Simulation summary

orthorhombic InVSe4 in Pmn21, nanosheet, 2-layer slab / PBE+D3(BJ) (remark: doubtful) / vacuum work function 5.43 eV
TaPtS4, nanosheet / WC / vacuum work function 5.20 eV
K2NiF4-type Ba2RuO4 in I4/mmm, (001) surface, 13.6 Å film / GGA-PBE / vacuum work function 1.99 eV
(100) tetragonal RhCuAl4 surface in I422, 9.1-Å-thick slab / GGA-PBEsol / vacuum work function 4.29 eV